Computed values

At the WC level, ilmenite-type ZnSnO3 in R-3 (remark: doubtful: it includes the strain energy of another functional's geometry) shows an energy per atom referenced to the R32 structure of -4.70 meV atom⁻¹.
At the PBEsol level, Ag$_3$SI in R3, no. 146 (remark: doubtful: it includes the strain energy of another functional's geometry) shows an energy per atom referenced to the R32 structure of -24.74 meV atom⁻¹.